First-principles data

| Compound | Space group | Case | Method | Remark | Result |
|---|---|---|---|---|---|
| Si11C | Pmm2 | neutral Si vacancy defect (Vac_Si) (site 7 of 7), 48-site supercell | DFT (PBEsol) | doubtful | net μ_spin per cell 0.311 μ_B; maximum local spin moment 0.050 μ_B |
| (1 1 0)-oriented GaZn4Pt5 surface | P4/mmm | 8.0 Å thick film | hybrid DFT (HSE06) | doubtful | D(E) averaged from about 0.2 eV below to about 0.2 eV above EF 0.298 states/eV per atom |
| Cs2LiFeCl6 | Fm-3m | (110) surface, 10.6 Å film | DFT (PBEsol) | not the ground state | surface energy per unit area 0.18 J m⁻² |
| face-centered cubic Ni | - | Ta on a lattice site (Ta_Ni), 1 out of 27 | DFT-LDA | doubtful: it includes the strain energy of another functional's geometry | energy of substitution -1.32 eV |
| Sc2NiGa | P4/mmm | (110) surface, 9.1 Å film | HISS | - | vacuum work function 3.74 eV |
| Al3RuNb8C4 | Imm2 | - | rev-vdW-DF2 | - | D(E) averaged from about 0.4 eV below to about 0.4 eV above EF 0.419 states/eV per atom |
| ordered Ba0.25Sr0.75O2 | Pmm2 | - | SevenNet-0 (machine-learned potential) | - | cell volume per atom 19.1 A^3/atom |
| ZnFeLa2O6 | R-3 | Sr substitutional on La (Sr_La), 1 out of 8 | hybrid DFT (HSE06) | - | net μ_spin per cell 15 μ_B; maximum local spin moment 3.481 μ_B |
| EuKSiS4 | P21/m | Al substitutional on Si (Al_Si), 1 out of 4 | DFT (PBEsol) | - | energy of substitution -0.06 eV |
| Sc5Sb4Se | Immm | neutral Sb interstitial, 30-atom cell, from the pure elements | r2SCAN+SOC | doubtful: it includes the strain energy of another functional's geometry | energy of formation 3.33 eV |
| Rh5Ru7 | P-6m2 | Au substitutional on Rh (Au_Rh) (next to 9 Rh and 3 Ru), x_Au = 6.67% | WC | - | D(E) averaged from about 0.4 eV below to about 0.4 eV above EF 1.062 states/eV per atom |
| (11-20)-oriented Al2CuRu3 surface | P-3m1 | 6.3 Å thick film | DFT (PBEsol) | - | vacuum work function 4.90 eV |
| GaIr4La2Si3 | P-4m2 | neutral Si vacancy defect (Vac_Si) (5-fold site), 30-site supercell | BLYP | - | D(E) averaged from about 0.4 eV below to about 0.4 eV above EF 0.497 states/eV per atom |
| CoNi2Cu | P4/mmm | (110) surface, 3.5 Å film | hybrid DFT (HSE06) | doubtful: the cells may be in different spin or electronic states, so their differences needn't come from the stated change | total magnetic moment per atom 1.00 μB/atom |
| La8Sb5Te | I-4 | neutral Sb vacancy (site 1 of 2), 28-atom cell | r2SCAN+D3(BJ) | - | D(E) averaged from about 0.4 eV below to about 0.4 eV above EF 0.963 states/eV per atom |
| (11-20)-oriented Al2InBAs4 surface | R3m | 5.9 Å thick film | DFT (PBEsol) | - | vacuum work function 4.66 eV |
| omega-phase Ti | - | Sr on a lattice site (Sr_Ti) (11-fold site), 1 out of 36 | DFT (PBEsol) | - | energy of substitution 3.22 eV |
| BiAu3Ca2 | P6/mmm | Ti substitutional on Ca (Ti_Ca) (next to 12 Au and 2 Ca), 1 out of 12 | DFT (r2SCAN) | - | lattice parameter a 9.635 Å; c lattice constant 3.547 Å; mean dopant–neighbour distance over the 14 closest atoms 3.157 Å; ΔV_atom/V_atom -1.552 % |
| (11-20)-oriented AlYCO surface | P63mc | 6.9 Å thick film | DFT (PBEsol) | - | calculated lowest direct bandgap 1.621 eV |
| WGe2 | - | (101) film, about 12 Å thick | DFT-LDA | - | vacuum work function 5.02 eV |
| SrZnSn2 | P21/m | (010) surface, 6.8 Å film | hybrid DFT (HSE06) | - | vacuum work function 4.03 eV |
| Zn8S3Te5 | Pm | neutral Zn vacancy (site 1 of 8), 32-atom cell, from the pure elements | DFT (PBEsol) | - | energy of formation 2.10 eV |
| AgCNS | Pnnm | Hg substituting for Ag, 1 in 8 | BLYP | doubtful: the moment doesn't fit the electron count, so bands are partly filled on this k-mesh | net μ_spin per cell 0.779 μ_B; maximum local spin moment 0.239 μ_B |
| delta′-Ti2N | I41/amd | (101) surface, 11.2 Å film | HISS | doubtful: it includes the strain energy of another functional's geometry | surface energy per unit area 2.76 J m⁻² |